Calculated properties

With binary-encounter-Bethe (BEB) theory on Hartree-Fock orbitals with an ωB97M-V threshold, we obtain for gaseous GaCl2(NHtBu) (name: (tert-butylamido)dichlorogallium) (remark: not checked against measurements) a Maxwellian electron-impact ionization rate coefficient at Te = 2 eV of 3.4e-16 m³/s, a Maxwellian electron-impact ionization rate coefficient at Te = 3 eV of 3.2e-15 m³/s, a Maxwellian electron-impact ionization rate coefficient at Te = 5 eV of 2.3e-14 m³/s and a Maxwellian electron-impact ionization rate coefficient at Te = 10 eV of 1.3e-13 m³/s.

With binary-encounter-Bethe (BEB) theory on Hartree-Fock orbitals with an ωB97M-V threshold, we obtain for gaseous V(CF3)Cl3 (name: trichloro(trifluoromethyl)vanadium) (remark: not checked against measurements; Hartree-Fock's electronic state may differ from DFT's) a Maxwellian electron-impact ionization rate coefficient at Te = 2 eV of 1.5e-16 m³/s, a Maxwellian electron-impact ionization rate coefficient at Te = 3 eV of 1.6e-15 m³/s, a Maxwellian electron-impact ionization rate coefficient at Te = 5 eV of 1.3e-14 m³/s and a Maxwellian electron-impact ionization rate coefficient at Te = 10 eV of 8.3e-14 m³/s.

Calculations on gaseous SiCl3(OPh) (name: trichloro(phenoxy)silane) with binary-encounter-Bethe (BEB) theory on Hartree-Fock orbitals with an ωB97M-V threshold (remark: not checked against measurements) yield a Maxwellian electron-impact ionization rate coefficient at Te = 2 eV of 5.1e-16 m³/s, a Maxwellian electron-impact ionization rate coefficient at Te = 3 eV of 4.2e-15 m³/s, a Maxwellian electron-impact ionization rate coefficient at Te = 5 eV of 2.8e-14 m³/s and a Maxwellian electron-impact ionization rate coefficient at Te = 10 eV of 1.5e-13 m³/s.

Calculations on gaseous SiCl(OH)3 (name: chlorotrihydroxysilane) with binary-encounter-Bethe (BEB) theory on Hartree-Fock orbitals with an ωB97M-V threshold (remark: not checked against measurements) yield a Maxwellian electron-impact ionization rate coefficient at Te = 2 eV of 1e-16 m³/s, a Maxwellian electron-impact ionization rate coefficient at Te = 3 eV of 1.1e-15 m³/s, a Maxwellian electron-impact ionization rate coefficient at Te = 5 eV of 9.3e-15 m³/s and a Maxwellian electron-impact ionization rate coefficient at Te = 10 eV of 5.8e-14 m³/s.

With binary-encounter-Bethe (BEB) theory on Hartree-Fock orbitals with an ωB97M-V threshold, we obtain for gaseous HfEt(NMe2) (name: (dimethylamido)(ethyl)hafnium) (remark: not checked against measurements; Hartree-Fock's electronic state may differ from DFT's; the spin-orbit correction may lower a closed shell slightly too much) a Maxwellian electron-impact ionization rate coefficient at Te = 2 eV of 2.5e-15 m³/s, a Maxwellian electron-impact ionization rate coefficient at Te = 3 eV of 1.1e-14 m³/s, a Maxwellian electron-impact ionization rate coefficient at Te = 5 eV of 4.3e-14 m³/s and a Maxwellian electron-impact ionization rate coefficient at Te = 10 eV of 1.7e-13 m³/s.

Calculations on gaseous SnH2(CF3) (name: dihydrido(trifluoromethyl)tin) with binary-encounter-Bethe (BEB) theory on Hartree-Fock orbitals with an ωB97M-V threshold (remark: not checked against measurements) yield a Maxwellian electron-impact ionization rate coefficient at Te = 2 eV of 2.3e-16 m³/s, a Maxwellian electron-impact ionization rate coefficient at Te = 3 eV of 1.6e-15 m³/s, a Maxwellian electron-impact ionization rate coefficient at Te = 5 eV of 9.8e-15 m³/s and a Maxwellian electron-impact ionization rate coefficient at Te = 10 eV of 5.1e-14 m³/s.

With binary-encounter-Bethe (BEB) theory on Hartree-Fock orbitals with an ωB97M-V threshold, we obtain for gaseous BCl3(py) (name: trichloro(pyridine)boron) (remark: not checked against measurements) a Maxwellian electron-impact ionization rate coefficient at Te = 2 eV of 4.5e-16 m³/s, a Maxwellian electron-impact ionization rate coefficient at Te = 3 eV of 4e-15 m³/s, a Maxwellian electron-impact ionization rate coefficient at Te = 5 eV of 2.8e-14 m³/s and a Maxwellian electron-impact ionization rate coefficient at Te = 10 eV of 1.5e-13 m³/s.

Calculations on gaseous SnCl3(OSiH3) (name: trichloro(siloxo)tin) with binary-encounter-Bethe (BEB) theory on Hartree-Fock orbitals with an ωB97M-V threshold (remark: not checked against measurements) yield a Maxwellian electron-impact ionization rate coefficient at Te = 2 eV of 1.8e-16 m³/s, a Maxwellian electron-impact ionization rate coefficient at Te = 3 eV of 2.1e-15 m³/s, a Maxwellian electron-impact ionization rate coefficient at Te = 5 eV of 1.8e-14 m³/s and a Maxwellian electron-impact ionization rate coefficient at Te = 10 eV of 1.1e-13 m³/s.